Computed values

With MS-PBEl, we obtain for Ni2W (I4/mmm) a density of states within about 0.2 eV of the Fermi level of 0.510 states/eV per atom and a mean Fermi velocity of 1.988 10⁵ m/s. Calculations on CmPt2 (Fd-3m) (at 3 GPa) with DFT-r2SCAN yield a volume of 18.7 Å³ per atom. Calculations on AlGa4Sb5 (Cm) (+1.6% biaxial strain in the (11-20) plane, other dimensions held) with DFT (LDA) yield an energy relative to the unstrained cell of 5.945 meV/atom and a mean in-plane stress, positive in tension of 2.028 GPa. With r²SCAN+D4, we obtain for C2F3N (Cmc21) (at 3 GPa) a mean electron mass of 1.99 electron masses. Calculations on Co3CuTaW (R3m) with WC yield a net moment of 0.42 μB per atom. With DFT-r2SCAN, we obtain for BaCaSe3Zn (P1) (P1 order with 61% unlike pairs) an energy relative to the Cmcm order of 46.36 meV/atom. Calculations on Cu6PtRh (P-6m2) with DFT (LDA) yield a computed band gap of 0.00 eV. With DFT-r2SCAN, we obtain for X2-Y2SiO5 (C2/c) (+1% biaxial strain in the (010) plane) (remark: doubtful) a hole mass (harmonic mean over directions) of 2.038 m_e. Calculations on F6Pb2Zn (I4/mmm) with DFT-HSE06 (remark: doubtful: two programs disagree under PBEsol) yield a lattice constant c of 16.00 Å and a mean distance from the Pb site to its 4 nearest neighbours of 2.496 Å. Calculations on Hf3S8Zr (R-3m) (+2.4% uniaxial strain along [1-100]) with r²SCAN+D3(BJ) yield a volume of 23.1 Å³ per atom. Calculations on Ir6NbTi (P-6m2) with DFT-PBEsol yield a volume of 14.4 Å³ per atom. With DFT-r2SCAN, we obtain for Bi2K2Rb2Zn (R-3m) a volume of 46.7 Å³ per atom.